Calculated properties

When the reaction RuH(PF3)4* → Ru(PF3)4* + H* on Ru(0001) is calculated with harmonic transition-state theory on RPBE//rev-vdW-DF2 (remark: the barrier may be too low, as DFT didn't follow the whole path), the log10 of the reverse rate coefficient in s⁻¹ per surface site at 300 °C, for unit coverages of the reacting species is 5.3.
When the reaction Si3H8* → SiH3SiHSiH3* + H* on Si-terminated hexagonal MoSi2(10-11) is calculated with harmonic transition-state theory on RPBE//rev-vdW-DF2 (remark: the saddle is mainly another motion than the bond's breaking), the log10 of the reverse rate coefficient in s⁻¹ per surface site at 300 °C, for unit coverages of the reacting species is 3.2 and the log10 of the reactive uptake coefficient per gas-surface collision at T = 300 °C is -9.7.
We ran harmonic transition-state theory on rev-vdW-DF2 on the reaction Pt(CH3)2* → Pt(CH2)(CH3)* + H* on Si-terminated PtSi(011) (axes b < a < c) (remark: this method missed its lab check on barriers) and found that its log10 of the reverse rate coefficient in s⁻¹ per surface site at 300 °C, for unit coverages of the reacting species is -0.3.
When the reaction Cu(Cp)* → Cu* + (Cp)* on Al-terminated θ-CuAl2(001) is calculated with harmonic transition-state theory on rev-vdW-DF2 (remark: this method missed its lab check on barriers; the surface itself rearranges; the saddle has no imaginary mode on a rigid slab), the log10 of the reverse rate coefficient in s⁻¹ per surface site at 300 °C, for unit coverages of the reacting species is 9.5.